Calculated properties

Calculations on rhombohedral GaYTe<sub>2</sub> (R-3m) with HSE06+D3 yield an E<sub>f</sub> of -1.09 eV atom⁻¹. Calculations on orthorhombic CoV (Pmma) (NM calculation) with r²SCAN yield an E<sub>f</sub> of 0.00 eV atom⁻¹. Calculations on monoclinic V<sub>3</sub>Nb<sub>6</sub>O<sub>11</sub> (C2/m) with r2SCAN+U yield an E<sub>f</sub> of -2.44 eV atom⁻¹. Calculations on Ba4Sr7GaSb9 (Iba2) with r2SCAN+rVV10 yield an E<sub>f</sub> of -1.20 eV atom⁻¹. With SCAN, we obtain for triclinic Sn<sub>2</sub>LaPbGeP<sub>3</sub>S<sub>12</sub> (P1) an E<sub>f</sub> of -0.69 eV atom⁻¹. Calculations on tetragonal AlCo<sub>4</sub>FeMnSi (P4/mmm) with r²SCAN yield an E<sub>f</sub> of -0.43 eV atom⁻¹. Calculations on orthorhombic BiCoSb<sub>2</sub> (Immm) with r2SCAN+rVV10 yield an E<sub>f</sub> of -0.04 eV atom⁻¹. Calculations on tetragonal Cd<sub>2</sub>CuTlAs<sub>2</sub>Se<sub>6</sub> (I-42m) with r²SCAN yield an E<sub>f</sub> of -0.41 eV atom⁻¹. Calculations on tetragonal Be<sub>4</sub>ZnS<sub>5</sub> (I-4) with r²SCAN yield an E<sub>f</sub> of -1.16 eV atom⁻¹. Calculations on orthorhombic Mn<sub>3</sub>BaO<sub>4</sub> (Pmmm) with r2SCAN+U yield an E<sub>f</sub> of -2.16 eV atom⁻¹. Calculations on trigonal Y<sub>3</sub>C<sub>12</sub>As<sub>2</sub> (P-3m1) with rev-vdW-DF2 yield an E<sub>f</sub> of -0.43 eV atom⁻¹. Calculations on orthorhombic TiTh<sub>2</sub>O<sub>6</sub> (Ccce) with HSE06 yield an E<sub>f</sub> of -3.72 eV atom⁻¹.